According to r²SCAN+rVV10, SnSeS [C2/m, #12] has an average on-site force constant of Sn of 166 N/m, an average on-site force constant of Se of 111 N/m and an average on-site force constant of S of 116 N/m.
According to r2SCAN, hexagonal lithium cadmium borate has an average on-site force constant of Li of 80 N/m, an average on-site force constant of Cd of 149 N/m, an average on-site force constant of B of 606 N/m and an average on-site force constant of O of 305 N/m.
According to r²SCAN+rVV10, TlBr [Cmcm] has an average on-site force constant of Tl of 27 N/m and an average on-site force constant of Br of 29 N/m.
According to r2SCAN, lithium orthotitanate (Li4TiO4) [Cmcm, #63] has an average on-site force constant of Li of 83 N/m, an average on-site force constant of Ti of 579 N/m and an average on-site force constant of O of 209 N/m.
According to r2SCAN, K2S2O5 [P21/m] has an average on-site force constant of K of 38 N/m, an average on-site force constant of S of 854 N/m and an average on-site force constant of O of 315 N/m.
According to r2SCAN, monoclinic zinc tungsten oxide has an average on-site force constant of Zn of 123 N/m, an average on-site force constant of W of 748 N/m and an average on-site force constant of O of 259 N/m.
At the r2SCAN level, the zinc manganese sulfide Zn4MnS5 [P3m1, #156] shows an average on-site force constant of Zn of 110 N/m, an average on-site force constant of Mn of 121 N/m and an average on-site force constant of S of 148 N/m.
At the r2SCAN level, KNbO8P2 [P21/c, #14] shows an average on-site force constant of K of 29 N/m, an average on-site force constant of Nb of 608 N/m, an average on-site force constant of P of 1025 N/m and an average on-site force constant of O of 359 N/m.
At the r2SCAN level, wadsleyite (Mg2SiO4) [Imma] shows an average on-site force constant of Mg of 196 N/m, an average on-site force constant of Si of 686 N/m and an average on-site force constant of O of 295 N/m.
According to r²SCAN+rVV10, Sr5Si2P6 [Pbam] has an average on-site force constant of Sr of 83 N/m, an average on-site force constant of Si of 169 N/m and an average on-site force constant of P of 120 N/m.
At the r2SCAN level, the copper magnesium oxide Cu2MgO4 [I41/amd, #141] shows an average on-site force constant of Cu of 442 N/m, an average on-site force constant of Mg of 176 N/m and an average on-site force constant of O of 240 N/m.
At the r2SCAN level, Ag2AlCr2S6 [C2/m] shows an average on-site force constant of Ag of 83 N/m, an average on-site force constant of Al of 148 N/m, an average on-site force constant of Cr of 178 N/m and an average on-site force constant of S of 153 N/m.
At the r2SCAN level, the beryllium zinc tin arsenide BeZnSn2As4 [I-4, #82] shows an average on-site force constant of Be of 109 N/m, an average on-site force constant of Zn of 106 N/m, an average on-site force constant of Sn of 170 N/m and an average on-site force constant of As of 158 N/m.
At the r2SCAN level, BaBr2F8 [I-4] shows an average on-site force constant of Ba of 81 N/m, an average on-site force constant of Br of 362 N/m and an average on-site force constant of F of 94 N/m.
According to r²SCAN+rVV10, Ga2TeS4 [I4/m] has an average on-site force constant of Ga of 182 N/m, an average on-site force constant of Te of 89 N/m and an average on-site force constant of S of 139 N/m.
According to r2SCAN, α-KHoW has an average on-site force constant of K of 40 N/m, an average on-site force constant of Ho of 220 N/m, an average on-site force constant of W of 825 N/m and an average on-site force constant of O of 262 N/m.
At the r2SCAN level, HfCuSi2 [P4/nmm] shows an average on-site force constant of Hf of 200 N/m, an average on-site force constant of Cu of 130 N/m and an average on-site force constant of Si of 149 N/m.
At the r2SCAN level, rock salt scandium monosulphide [Fm-3m, #225] shows an average on-site force constant of Sc of 92 N/m and an average on-site force constant of S of 150 N/m.
According to r²SCAN+rVV10, the magnesium cadmium telluride MgCdTe2 [Cm, #8] has an average on-site force constant of Mg of 81 N/m, an average on-site force constant of Cd of 77 N/m and an average on-site force constant of Te of 99 N/m.
According to r²SCAN+U, the calcium cobalt fluoride CaCo2F6 [P-31m, #162] has an average on-site force constant of Ca of 141 N/m, an average on-site force constant of Co of 217 N/m and an average on-site force constant of F of 104 N/m.
At the r²SCAN+U level, CoSbAsO6 [P-31c, #163] shows an average on-site force constant of Co of 120 N/m, an average on-site force constant of Sb of 625 N/m, an average on-site force constant of As of 564 N/m and an average on-site force constant of O of 264 N/m.
According to r²SCAN+U+rVV10, MoO(PO4) [P4/n] has an average on-site force constant of Mo of 704 N/m, an average on-site force constant of P of 974 N/m and an average on-site force constant of O of 354 N/m.
At the r²SCAN+U level, triiron tetraoxide (Fe3O4) [Cmcm, #63] shows an average on-site force constant of Fe of 196 N/m and an average on-site force constant of O of 174 N/m.
According to r2SCAN, the scandium lead carbide Sc3PbC [Pm-3m, #221] has an average on-site force constant of Sc of 137 N/m, an average on-site force constant of Pb of 96 N/m and an average on-site force constant of C of 173 N/m.
According to r²SCAN+rVV10, Hg3Te2S [Cmc21, #36] has an average on-site force constant of Hg of 62 N/m, an average on-site force constant of Te of 103 N/m and an average on-site force constant of S of 106 N/m.
At the r²SCAN+rVV10 level, Ba2HBr2F [P-4m2, #115] shows an average on-site force constant of Ba of 88 N/m, an average on-site force constant of H of 39 N/m, an average on-site force constant of Br of 45 N/m and an average on-site force constant of F of 58 N/m.
According to r²SCAN+rVV10, CdAg2SiTe2Se2 [Fmm2, #42] has an average on-site force constant of Ag of 54 N/m, an average on-site force constant of Cd of 69 N/m, an average on-site force constant of Si of 196 N/m, an average on-site force constant of Te of 123 N/m and an average on-site force constant of Se of 123 N/m.
At the r²SCAN+rVV10 level, the magnesium gallium sulfide Mg2Ga2S5 [P-3m1, #164] shows an average on-site force constant of Mg of 95 N/m, an average on-site force constant of Ga of 182 N/m and an average on-site force constant of S of 138 N/m.
According to r²SCAN+rVV10, Eu4OCl6 [P63mc] has an average on-site force constant of Eu of 94 N/m, an average on-site force constant of O of 130 N/m and an average on-site force constant of Cl of 56 N/m.
At the r2SCAN level, zirconium disulphide (ZrS2) [P21/m, #11] shows an average on-site force constant of Zr of 185 N/m and an average on-site force constant of S of 133 N/m.
At the r²SCAN+rVV10 level, GeS [P21/m] shows an average on-site force constant of Ge of 107 N/m and an average on-site force constant of S of 108 N/m.
At the r²SCAN+U level, cerous phosphate (CePO4) [P6222, #180] shows an average on-site force constant of Ce of 195 N/m, an average on-site force constant of P of 1015 N/m and an average on-site force constant of O of 326 N/m.